Calculations on an ordered monolayer of the phosphonic acid C6H7O3P (R-PO(OH)2 → RPO3H* + ½ H2, R = phenyl) on bare ZrN(100) (3.82 molecules per nm², 2 per cell) with rev-vdW-DF2 yield a mean number of bonds to the surface of 2 per molecule and a mean bond length from the molecule's O to the surface's Zr of 2.21 Å.
Calculations on an ordered monolayer of the phosphonic acid C7H9O3P (R-PO(OH)2 → RPO3H* + ½ H2, R = benzyl) on pristine Ta(110) (coverage 3.72 molecules nm⁻², 2 per surface cell) with rev-vdW-DF2 yield a mean number of bonds to the surface of 3 per molecule and a mean bond length from the molecule's O to the surface's Ta of 2.25 Å.